DFT results

| crystal | space group | system | functional | remark | change in fault energy per 1% of sites, estimated for a dilute random solid solution [mJ/m²] |
|---|---|---|---|---|---|
| Ru | P63/mmc | substitutional Nb solute on the Ru site at the (0001) growth fault (I1) | r2SCAN | this method missed its lab check | -8.1 |